First-principles data

polar orthorhombic Hf0.5Zr0.5O2 with Ce substituting for 6.25% of the cations ((111) film at -3% biaxial strain, one quasi-random Hf15Zr15Ce2O64 cell) was studied in r2SCAN+rVV10, where its mean Born dynamical charge of Ce equals 5.56 e, its mean Born dynamical charge of Hf equals 5.27 e, its mean Born dynamical charge of Zr equals 5.37 e and its mean Born dynamical charge of O equals -2.67 e.
the P21/c monoclinic phase of Hf0.5Zr0.5O2 with Ce dopants occupying 12.5% of cation sites (clamped to the polar phase's (001) plane at +2% biaxial strain, in its own lowest orientation, one quasi-random Hf14Zr14Ce4O64 cell) was studied in r2SCAN+rVV10, where its mean Born dynamical charge of Ce equals 5.47 e, its mean Born dynamical charge of Hf equals 5.24 e, its mean Born dynamical charge of Zr equals 5.31 e and its mean Born dynamical charge of O equals -2.65 e.
tetragonal (P42/nmc) HfO2 with Ce on 12.5% of the cation sites, with the dopants filling adjacent cation planes in turn, normal to the polar phase's b axis (stress-free, Hf28Ce4O64 cell) was studied in r2SCAN+rVV10, where its mean Born dynamical charge of Ce equals 5.33 e, its mean Born dynamical charge of Hf equals 5.34 e and its mean Born dynamical charge of O equals -2.67 e.
the P21/c monoclinic phase of ZrO2 with Ce dopants occupying 6.25% of cation sites (stress-free, one quasi-random Zr30Ce2O64 cell) was studied in r2SCAN+rVV10, where its mean Born dynamical charge of Ce equals 5.53 e, its mean Born dynamical charge of Zr equals 5.33 e and its mean Born dynamical charge of O equals -2.67 e.
the P21/c monoclinic phase of HfO2 with Ce dopants occupying 9.38% of cation sites (stress-free, one quasi-random Hf29Ce3O64 cell) was studied in r2SCAN+rVV10, where its mean Born dynamical charge of Ce equals 5.46 e, its mean Born dynamical charge of Hf equals 5.19 e and its mean Born dynamical charge of O equals -2.61 e.
the P21/c monoclinic phase of ZrO2 with Ce dopants occupying 12.5% of cation sites (clamped to the polar phase's (001) plane at +2% biaxial strain, in its own lowest orientation, one quasi-random Zr28Ce4O64 cell) was studied in r2SCAN+rVV10, where its mean Born dynamical charge of Ce equals 5.50 e, its mean Born dynamical charge of Zr equals 5.35 e and its mean Born dynamical charge of O equals -2.69 e.
the P21/c monoclinic phase of Hf0.5Zr0.5O2 with Ce dopants occupying 12.5% of cation sites (stress-free, one quasi-random Hf14Zr14Ce4O64 cell) was studied in r2SCAN+rVV10, where its mean Born dynamical charge of Ce equals 5.50 e, its mean Born dynamical charge of Hf equals 5.25 e, its mean Born dynamical charge of Zr equals 5.32 e and its mean Born dynamical charge of O equals -2.65 e.
tetragonal (P42/nmc) HfO2 with Ce on 6.25% of the cation sites (clamped to the polar phase's (001) plane at -1% biaxial strain, in its own lowest orientation, one quasi-random Hf30Ce2O64 cell) was studied in r2SCAN+rVV10, where its mean Born dynamical charge of Ce equals 5.35 e, its mean Born dynamical charge of Hf equals 5.31 e and its mean Born dynamical charge of O equals -2.66 e.
Within r2SCAN+rVV10, polar orthorhombic Hf0.5Zr0.5O2 with Ce substituting for 3.12% of the cations (stress-free, one quasi-random Zr16Hf15CeO64 cell) is found to have a mean Born dynamical charge of Ce of 5.50 e, a mean Born dynamical charge of Hf of 5.27 e, a mean Born dynamical charge of Zr of 5.35 e and a mean Born dynamical charge of O of -2.66 e.
tetragonal ZrO2:Ce (P42/nmc, Ce at 37.5% of cations) (stress-free, one quasi-random Zr20Ce12O64 cell) was studied in r2SCAN+rVV10, where its mean Born dynamical charge of Ce equals 5.52 e, its mean Born dynamical charge of Zr equals 5.64 e and its mean Born dynamical charge of O equals -2.80 e.